## 2H-WSe2 (P63/mmc) with Te on 1% of the Se sites (3.2×10²⁰ cm⁻³), bulk layered crystal, periodic array of neutral dopants, at the undoped r2SCAN+rVV10 lattice, no spin-orbit coupling
TASK on r2SCAN+rVV10 geometries results
remark: not checked against measurements
impurity scattering potential for electrons (rms matrix element times cell volume) at q = 0.76 Å⁻¹ and 0.01 eV from the conduction band edge: 5 eV Å³

## layered hexagonal (held flat) Zn0.67Mg0.33O with Se on 2.08% of the anion sites, σ = 0, single SQS configuration, Zn32Mg16O47Se
r2SCAN+rVV10 results
cell volume normalised by the number of cation sites: 22.64 Å3
c/a axial ratio: 1.273

## MgZn3Se4 in P-43m, Nb_Mg center, ordered alloy
HSE06 results
closest niobium–selenium distance, charge state +3: 2.42 Å
Δr(Nb) from the lattice site, q = +3: 0.02 Å
closest niobium–selenium distance, charge state +2: 2.48 Å
Δr(Nb) from the lattice site, q = +2: 0.01 Å
closest niobium–selenium distance, charge state +1: 2.53 Å
Δr(Nb) from the lattice site, q = +1: 0.00 Å

## monoclinic HfO2 in P21/c, La_Hf-Li_i complex, charge state +2, total spin 1, approximate point group C1
HSE06 results
spin population summed over all Hf atoms: -0.06 electrons
spin population summed over all La atoms: 0.04 electrons
spin population summed over all Li atoms: -0.01 electrons
spin population summed over all O atoms: 2.03 electrons

## a-In-Ga-O (cation ratio In:Ga = 1:5), O atom (bonded to 1 In and 2 Ga; 2.31 Å from the defect) at interstitial H (charge -1; as a hydroxyl; nearest metals Ga at 2.5 Å, In at 2.7 Å, Ga at 2.7 Å, Ga at 2.9 Å and Ga at 2.9 Å)
r2SCAN results
remark: not checked against measurements; a learned potential made the glass; metals trap two of the electrons, and in HSE06 such forms are almost never as stable as charge +1; without the cell's charged background, about 0.2 eV higher per unit of positive charge; with the core hole its sign may differ
initial-state ΔBE(O 1s) vs. the O mean in the defect-free film: -0.04 eV
initial-state contribution to the O 1s binding energy shift, referenced to the same atom with no defect present: -0.17 eV

## C2H2* → CHC* + H* on the Al-terminated D0₂₃ ZrAl3(110) surface
RPBE//rev-vdW-DF2 results
forward barrier Ea,fwd, referenced to the adsorbed reactant: 1.67 eV
transition-state energy relative to the gas-phase reactant: -0.19 eV

## reaction Cu(C2H5)* + H* → Cu* + C2H6* on Al/Cu-terminated θ-CuAl2(101)
rev-vdW-DF2 results
copper-carbon distance in the activated complex (bond being broken): 2.12 Å
dTS(C-H), forming bond: 1.80 Å
transition-state imaginary-mode wavenumber with immobile slab atoms, sign dropped: 727 cm-1
net Bader charge of the adsorbate at the transition state: -0.84 e
zero-point energy correction to the forward activation energy: -0.03 eV

## α-quartz SiO2(0001) after exchange of 2.8 O/nm² for Cl at a Cl:O ratio of 2:1, starting from the bare siloxane termination, removal of one surface atom as SiCl4(g), A = 1.44 nm² per surface cell
rev-vdW-DF2//r2SCAN+rVV10 results
remark: not checked against measurements; a rebuilt layer, which a real surface needn't reach; an upper bound
removal energy of the most easily removed site found, with surface species providing any ligands: 8.44 eV

## CoH(PF3)4* → Co(PF3)4* + H* on Cl-precovered, Si-terminated CoSi2(111) (5.4 Cl/nm²), lateral cell area: 1.49 nm²
RPBE//rev-vdW-DF2 results
remark: only an estimate, as no saddle converged; the reactant is unbound in this method, so this means little
forward barrier Ea,fwd, referenced to the adsorbed reactant: 1.08 eV

## amorphous indium gallium zinc oxide with an atomic ratio of In:Ga:Zn = 1:4:1, Ga atom (bonded to 5 O; to 4 O without the defect; 2.52 Å from the defect) at interstitial H (charge -1; as a hydroxyl; nearest metals Ga at 2.3 Å, Ga at 2.5 Å, Ga at 2.5 Å, Ga at 2.6 Å and Ga at 2.7 Å)
HSE06 on r2SCAN geometries results
remark: such values missed their lab check; a learned potential made the glass; it may ionize in a larger cell; metals trap two of the electrons, and in HSE06 such forms are almost never as stable as charge +1
⁷¹Ga quadrupole coupling constant (C_Q): 17.9 MHz

## thermal-mode ALD Mo on Mo(111) (precursor: MoO2Cl2, co-reactant: B2H6), doses: 10 Pa for 2 s then 100 Pa for 10 s, with 5 s purges
a mean-field microkinetic model on optB88-vdW//rev-vdW-DF2 (worse than guessing on published processes) results
remark: this model missed its lab check; a real surface may go on oxidising; saturation is unsure, as dense layers rebuild the surface; no growth of Mo, with solid B2O3 favoured; that may be false, as this functional puts deposition too far uphill
net per-cycle Mo growth at 100 °C: 0.00 atoms/nm²
net per-cycle Mo growth at 300 °C: 0.00 atoms/nm²

## I loss from adsorbed SiH2I2 to give SiH2I* and I* on the Co/Si termination of CoSi(100) in the presence of preadsorbed Si (13.7 atoms nm⁻²), lateral cell area: 1.17 nm²
harmonic transition-state theory on optB88-vdW//rev-vdW-DF2 results
remark: the same calculation in rev-vdW-DF2 missed its lab check on clean surfaces' barriers
log₁₀ of the forward rate constant kf (s⁻¹) at 200 °C: 8.6
log₁₀ of the forward rate constant kf (s⁻¹) at 300 °C: 9.2
log₁₀ of the forward rate constant kf (s⁻¹) at 400 °C: 9.6
log10 kb (s⁻¹ per site, unit coverages) at 300 °C: -1.7
log10 of the reaction probability per gas-surface collision at 300 °C: -1.7

## 4H-SiC in P63mc, Al_Si-Cl_C complex, 4H polytype, charge +1, spin 1/2, on the hexagonal site of C and the hexagonal site of Si, about Cs symmetry, nucleus: C with 4 Si at 1.83 to 1.91 Å, 1.83 Å from the atom with the most spin
HSE06 results
A(¹³C) principal value (smallest in magnitude): 26.2 MHz
¹³C hyperfine tensor eigenvalue with the second-largest absolute value: 26.4 MHz
largest-magnitude principal value of the ¹³C hyperfine tensor: 30.8 MHz
core polarisation term of the ¹³C isotropic HFCC: 0.37 MHz

## monoclinic ZrO2, Cl_O-H_i complex, charge +1, spin 1/2, on the O site with 3 Zr at a mean 2.09 Å, about C1 symmetry, nucleus: Cl with 3 Zr at 2.44 to 2.64 Å and 4 O at 2.65 to 2.81 Å, part of the defect, 2.44 Å from the atom with the most spin
DD-PBE0 on HSE06 geometries results
remark: this charge is never the stable one
eQV_zz/h for ³⁵Cl: 10.6 MHz
N↑ − N↓ in the atom's Voronoi cell: 0.021 electrons

## reaction Ru(Me-amd)* → Ru* + Me-amd* on Ru(10-15) precovered with 13.3 O per nm², 1.35 nm² cell, Me-amd: N,N'-dimethylacetamidinate
r2SCAN+rVV10//rev-vdW-DF2 results
remark: the same calculation in rev-vdW-DF2 missed its lab check on clean surfaces' barriers; the layer rearranges into a higher form than its reference, and a lower one may exist; the search may have missed a lower arrangement of the layer; no saddle, and the path may rise further; the top lies below the separated reactants or products
highest energy on the proposed pathway, referenced to products adsorbed on separate slabs: -0.07 eV

## Ir(111) with a quarter monolayer of O adsorbed at fcc hollows in a (2×2) pattern, surface Ir atom (bonded to O and 9 Ir, and to Ga of the adsorbate; 1.2 Å below the adsorbate-free surface's top heavy atom; one of 2 alike) beside reacted GaCl3 (split into Cl2Ga (on Ir) and Cl (on Ir)), surface coverage 0.98 nm⁻²
r2SCAN on r2SCAN+rVV10 geometries results
remark: other products may be lower
ground-state Bader charge of Ir: 0.07 e
Bader charge of Ir with the core hole (hole charge included): -0.08 e

## interstitial oxygen close to the interface of o-Hf0.5Zr0.5O2(100) with amorphous Al2O3, 4.7 Å into the orthorhombic Hf0.5Zr0.5O2 from interface 2, bonded to 1 Hf + 2 Zr at charge 0, bonded to 2 Hf + 2 Zr at charge -2
r2SCAN results
remark: one site in one model; the defect moves or rebonds away from this site; its depth differs with its charge; the same calculation in HSE06 missed its lab check
defect effective U parameter centered on charge state -1: -0.71 eV

## Al3Sc in Pm-3m, L1_2 structure, uniaxial compression along [100], all other stress components relaxed
r2SCAN results
minimum Al–Sc distance at maximum stress among atoms that are neighbors in the unstrained crystal: 2.78 Å
largest separation of initially neighbouring aluminum and scandium atoms at the highest stress reached: 2.99 Å
shortest Al–Al bond length at peak stress among bonds present in the unstrained crystal: 2.78 Å
max. Al-Al interatomic distance at max. stress (zero-strain neighbor list): 2.99 Å

## amorphous indium gallium zinc oxide with an atomic ratio of In:Ga:Zn = 3:2:1, O atom (bonded to 2 In and 1 Ga; 3.37 Å from the defect) at an O vacancy with one H 2.0 Å away (charge -1; as H on metal; the missing O was bonded to 3 In and 1 Ga; the metals nearest to the vacant site are Ga at 1.8 Å, In at 1.8 Å, In at 2.2 Å, In at 2.4 Å and Ga at 3.8 Å)
LAK on r2SCAN geometries results
remark: such values missed their lab check; a learned potential made the glass; it may ionize in a larger cell; metals trap two of the electrons, and in HSE06 such forms are almost never as stable as charge +1
electric quadrupole coupling constant C_Q of the O-17 nucleus: 5.55 MHz

## Si(100)-(2×1), with one Br on each dimer atom, etch step (*Si)2SiBr2 + HCl(g) → (*Si)SiBr2Cl + *SiH (HCl breaking the Si-Si back bond; once the site has reacted with 1 Br2), 1.18 nm² cell
HSE06-D3(BJ)//r2SCAN+rVV10 results
remark: not checked against measurements; includes the strain of a crowded layer; one ligand starts as a bridge to another atom
reactant adsorption energy (negative if bound): -0.23 eV
ΔE_rxn from isolated reactants to product: 0.24 eV
reaction energy at the most favourable site found (product relative to separated reactants): -0.65 eV

## reaction Ti(CH3)2Cp2* → Ti(CH3)2(Cp)* + (Cp)* on Si-terminated C54-TiSi2(111) precovered with 7.7 CH3 per nm², lateral cell area: 1.82 nm²
harmonic transition-state theory on rev-vdW-DF2 results
remark: this method missed its lab check on clean surfaces' barriers; the surface itself rearranges; only an estimate, as no saddle converged; may be too fast, as any rise to the separated fragments isn't counted
log₁₀ of the forward rate constant kf (s⁻¹) at 200 °C: -13.5
log₁₀ of the forward rate constant kf (s⁻¹) at 300 °C: -8.4
log₁₀ of the forward rate constant kf (s⁻¹) at 400 °C: -4.8
log10 of the reactive sticking coefficient at 300 °C, neglecting site blocking by the layer: -21.2

## zinc-blende GaAs in F-43m, O on As's site next to a vacancy of As, net spin 1 μB at charge +1 and 0 μB at charge 0, in a metastable form at charge +1
DD-r2SCAN results
remark: one charge is never the lowest (negative U)
ΔQ (+1/0): 10.92 amu^½ Å
largest single-atom relaxation between charge states +1 and 0: 0.87 Å

## isolated W adatom on Al(111) under 3% biaxial compressive strain
PBEsol results
remark: the same calculation in r2SCAN+rVV10 missed its lab check on metal adatoms; the adatom is metastable, as it's lower once it enters or rearranges the surface
E_ads (vs. isolated atom, negative = bound): -5.129 eV

## a-Ga-Zn-O (cation ratio Ga:Zn = 1:5), Zn atom (neighbours O at 1.90 and 1.92 Å; H at 1.65 Å; nearest metal Ga at 2.57 Å; 1.56 Å from the defect) at an O vacancy holding one H (charge 0; as H on metal; the missing O was bonded to 1 Ga and 2 Zn; nearest metals Zn at 1.6 Å, Ga at 1.9 Å, Zn at 1.9 Å, Zn at 3.1 Å and Zn at 3.5 Å)
LAK on r2SCAN geometries results
remark: a learned potential made the glass; it may ionize in a larger cell; this form is never the stable one in HSE06
s-orbital spin population in the atom's PAW sphere: 0.002 electrons
p component of the local spin magnetization in the PAW sphere: 0.043 electrons
d-projected spin population within the atomic PAW sphere: 0.026 electrons

## metathesis reaction WOF4 + AlI3 → WOF3I + AlFI2 in the gas phase
ωB97X-D3(BJ) results
ΔS_rxn at 298 K and 1 bar: 24.5 J/(mol K)
ΔZPVE from reactants to products: -0.5 kJ mol⁻¹

## NiSi in Pnma, added P atom, Si-site kick-out, with the displaced Si kept in the cell
PBEsol results
remark: not checked against measurements; a lower pair with a displaced host atom isn't counted
ΔEf relative to the most stable P site (Ni-rich limit set by E_f = 0 for a native defect): 3.64 eV
ΔEf relative to the most stable P site (Si-rich limit set by E_f = 0 for a native defect): 1.57 eV
relative formation energy of P (most stable site = 0) at chemical potentials midway between the two limits: 2.60 eV

## perovskite SrZrO3/BaZrO3 (111) superlattice, 1 and 1 cation planes in turn, stress-free, space group Pmn21
r2SCAN+rVV10 results
remark: not checked against measurements
average Sr bond length: 2.749 Å
smallest nearest-neighbor distance around Sr: 2.577 Å
effective coordination number (ECoN) of Sr: 8.5
Δr_max(Sr) from the ideal site: 0.14 Å
average Ba bond length: 2.885 Å
smallest nearest-neighbor distance around Ba: 2.675 Å

## O at the Ir(111)/TaN(0001) coincidence interface with N-terminated WC-type TaN, 1 solute per 1.02 nm², 16:13 surface unit cell match, twist angle 13.9°, TaN strain 2.7% and 2.7%
RPBE results
remark: not checked against measurements; an idealized interface, with no sites tried inside the TaN
ΔE_seg for the most stable segregation site, bulk Ir substitutional reference (negative = attractive): -2.29 eV

## clean InP(110), recoil ejection of In from the surface, kicked atom In (3 In-P bonds to the surface, height 0.64 Å below the highest atom), launched at 25° to the outward surface normal, azimuth random among open directions, cell area 1.47 nm², 0 K
RPBE on r2SCAN geometries results
remark: not checked against measurements
energy cost of removing a neutral indium atom with all atomic positions fixed: 5.15 eV

## aqueous-phase [CrBr(H2O)5]2+, octahedral, S = 3/2
ωB97M-V/SMD//B3LYP-D4 with no outer waters results
Cr-Br bond order (Wiberg): 0.67
lowest Cr–OH2 Wiberg bond index: 0.29
maximum Cr–OH₂ Wiberg bond index: 0.35

## amorphous Ga-Zn oxide (Ga:Zn = 2:1), O atom (neighbours Ga at 1.85 Å (which has 4 O), Ga at 1.86 Å (4 O), Ga at 1.93 Å (3 O); 3.13 Å from the defect) at an O vacancy (charge 0; the missing O was bonded to 3 Ga; nearest metals Ga at 1.4 Å, Ga at 1.6 Å, Ga at 2.3 Å, Ga at 3.4 Å and Zn at 3.4 Å)
LAK with a full core hole on r2SCAN geometries results
remark: such values missed their lab check; a learned potential made the glass
O K-edge absorption onset shift relative to the same atom without the defect: -0.35 eV
shift of the intensity-weighted mean energy of the O K-edge absorption vs. the same atom with the defect absent: -0.08 eV

## a-In-Zn-O (cation ratio In:Zn = 5:1), In atom (neighbours O at 2.10, 2.15, 2.21 and 2.25 Å; H at 1.83 Å; nearest metal In at 3.53 Å; 1.83 Å from the defect) at an O vacancy holding two H (charge 0; as two H on metals; the missing O was bonded to 3 In; nearest metals In at 2.0 Å, In at 2.1 Å, In at 2.2 Å, In at 3.3 Å and Zn at 3.3 Å)
HSE06 ΔSCF on r2SCAN geometries results
remark: not checked against measurements; a learned potential made the glass
In 3d XPS binding energy shift vs. the mean over In atoms in the defect-free film: 0.11 eV